Calculated properties

CaPd2Zn2 (P4/mbm) / r²SCAN+SOC / density of states within about 0.4 eV of the Fermi level 0.323 states/eV per atom
SnSi3 (P3m1), neutral Si interstitial, 48-atom cell / hybrid DFT (HSE06) / density of states within about 0.4 eV of the Fermi level 0.063 states/eV per atom